formula  functional  log10 of the hole concentration in cm⁻³  acceptor binding energy [eV]  log10 of the number of compensating elementary charges per cm³  solid solubility as log10(atoms/cm³)  supersaturation in energy terms [eV]
GaSe, doped with 10^16 cm⁻³ Zn, grown at 450 °C with anion share 0.9  VASP (PBEsol with hybrid band edges)  15.24  0.239  14.91  15.81  0.0523